Computed values

formula & space group & case & method & density of states within about 0.2 eV of the Fermi level [states/eV per atom] & spin polarisation near the Fermi level [%] & largest spin moment on one atom [μB] \\
\hline
tetragonal Co₃Ag₂Cu₂ & #107 & (100) facet, 6.6 Å thick film & DFT-PBEsol & 0.936 & -66.45 & 1.887 \\